Calculated properties

LDA predicts that AlSc₃O [#221] has a density of electronic states g(E) within roughly 0.2 eV on either side of the Fermi level of 0.589 states/eV per atom, a VRH shear modulus G of 77.52 GPa, an E_VRH of 190.4 GPa, an elastic stiffness coefficient c11 of 219.6 GPa, an elastic stiffness coefficient c12 of 65.18 GPa and an elastic stiffness coefficient c44 of 77.75 GPa.

vdW-DF-C09 gives Ca2Co3Ag [R-3m] a density of electronic states g(E) within roughly 0.2 eV on either side of the Fermi level of 0.806 states/eV per atom, a degree of spin polarisation around EF of -47.63 % and a largest atomic spin magnetic moment of 1.265 Bohr magnetons.